- Fe₈CoNi₃ [C2/m, #12]: GGA-PBEsol mean distance from Co to its 8 nearest neighbours 2.433 Å, mean distance from Ni to its 8 nearest neighbours 2.440 Å